DFT results

r2SCAN+rVV10 run on Bi₂TeS₅ in P2₁/m, (101̄) face finished: surface energy γ = 0.26 J/m2
r2SCAN meta-GGA run on Co₆Si₂B in P6̄2m, (213̄0) face finished: surface energy γ = 2.43 J/m2
r2SCAN+rVV10 run on orthorhombic indium(II) sulfide, (100) face finished: surface energy γ = 0.65 J/m2
r2SCAN meta-GGA run on gamma-cupric molybdate in P1̄, (012̄) face finished: surface energy γ = 0.36 J/m2
r2SCAN meta-GGA run on MgHgZn₂Se₄ in I4̄2m, (103) face finished: surface energy γ = 0.47 J/m2
r2SCAN+rVV10 run on K₄MgBr₆ in R3̄c, (112̄0) face finished: surface energy γ = 0.23 J/m2
r2SCAN meta-GGA run on Lu2In in P63/mmc, (11-24) surface (remark: perhaps lowered by a distortion) finished: surface energy γ = 1.15 J/m2
r2SCAN meta-GGA run on Ba₂PrGaS₅ in Fmmm, (111) face (remark: perhaps lowered by a distortion) finished: surface energy γ = 0.53 J/m2